First-principles data

formula	system	method	remark	shortest Li–O separation, defect charge -1 [Å]
tetragonal HfO2	interstitial lithium atom (Li_i)	r2SCAN	this charge state isn't settled	1.79